DFT results

Q: What does B3LYP-D4/C-PCM with 12 explicit outer waters give for the VOCl(OH)$_3$²⁻ ion in water solution (trigonal bipyramidal, doublet)?
A: The mean bond length from V to Cl is 2.494 Å, the mean bond length from V to oxo is 1.622 Å, the mean bond length from V to hydroxide is 1.938 Å, the number of hydrogen bonds donated to the outer waters is 2 and the number of hydrogen bonds accepted from the outer waters is 8.

Q: What does B3LYP-D4/C-PCM with 12 explicit outer waters give for the monoanion [VCl(OH)$_3$(H$_2$O)]⁻ in water solution (trigonal bipyramidal, triplet)?
A: The mean bond length from V to Cl is 2.493 Å, the mean bond length from V to hydroxide is 1.892 Å, the mean bond length from V to water is 2.124 Å, the number of hydrogen bonds donated to the outer waters is 4 and the number of hydrogen bonds accepted from the outer waters is 8.

Q: What does B3LYP-D4/C-PCM with 12 explicit outer waters give for the water-solvated [VCl$_2$(H$_2$O)$_4$] complex (geometry: octahedral, multiplicity: 4)?
A: The mean bond length from V to Cl is 2.551 Å, the mean bond length from V to water is 2.170 Å, the number of hydrogen bonds donated to the outer waters is 7 and the number of hydrogen bonds accepted from the outer waters is 7.